Calculated properties

With DFT-r2SCAN, we obtain for PtZnAs in F-43m a magnetic moment of 0.00 μ_B/atom.
Calculations on CaCs₂GeBr₆ in R-3, #148 with r2SCAN+rVV10 yield a magnetic moment of 0.00 μ_B/atom.
With r2SCAN+D4, we obtain for BiLaO₂Br₂ in P2₁/m, #11 a magnetic moment of 0.00 μ_B/atom.
With r2SCAN+rVV10, we obtain for BeThLaSi₃ in Imm2, #44 a magnetic moment of 0.00 μ_B/atom.